First-principles data

With ωB97M-V//ωB97X-D3(BJ), we obtain for the gas-phase protolysis Ir(MeCp)(chd) + HCl → Ir(chd)Cl + MeCpH (MeCpH: 1-methylcyclopentadiene, chd: 1,3-cyclohexadiene) (remark: this method missed its lab check on transition metals' reaction enthalpies) a ΔrH(298 K) of 109.7 kJ mol⁻¹, a ΔGr at 1 bar and 100 °C of 89.7 kJ mol⁻¹, a ΔGr at 1 bar and 200 °C of 84.6 kJ mol⁻¹, a ΔGr at 1 bar and 300 °C of 79.7 kJ mol⁻¹ and a ΔGr at 1 bar and 400 °C of 74.9 kJ mol⁻¹.